Computed values

At the r2SCAN meta-GGA level, N on O's site in a stack of monoclinic HfO<sub>2</sub>(001) between Ti<sub>3</sub>AlC(001) electrodes (interface 1, 1.7 Å from the electrode's outermost plane, site bonded to 2 Hf and 1 Ti, 7.5×10¹³ /cm²) (remark: one site in one model; the defect moves or rebonds away from this site; only its sign was checked against measurements) shows a shift of the electron barrier (positive if the effective work function rises) of 0.12 eV.